Calculated properties

1. t-ZrO$_2$ (P42/nmc), +2% biaxial strain relative to the polar phase's (101) plane, lowest-energy orientation for this phase: r2SCAN+rVV10 mean Born effective charge of Zr 5.41 e, mean Born effective charge of O -2.70 e